| formula | symmetry | method | remark | calculated VBM–CBM gap [eV] |
|---|---|---|---|---|
| Rb2UI5Cl | No. 107 | hybrid DFT (HSE06) | - | 2.61 |
| Li2In2TeS3 | No. 5 | hybrid DFT (HSE06) | - | 2.75 |
| InHfF6 | No. 225 | hybrid DFT (HSE06) | - | 1.57 |
| TiPdGe | No. 62 | hybrid DFT (HSE06) | - | 0.00 |
| Rb4AgCd3F12 | Im-3m | hybrid DFT (HSE06) | - | 2.01 |
| Ca4GeSi | No. 166 | hybrid DFT (HSE06) | - | 1.02 |
| Na2CeTiS4 | No. 10 | DFT (r2SCAN) | - | 0.00 |
| NaPu3S4 | Cmmm | hybrid DFT (HSE06) | - | 0.00 |
| Sc2NbZn6 | No. 191 | DFT (r2SCAN) | - | 0.00 |
| TbCd | Pm-3m | DFT (r2SCAN) | 4f levels left out | 0.00 |
| Sm3FeAlS7 | No. 173 | hybrid DFT (HSE06) | 4f levels left out | 2.50 |
| Sc3RhGa3 | C2/m | DFT (r2SCAN) | - | 0.00 |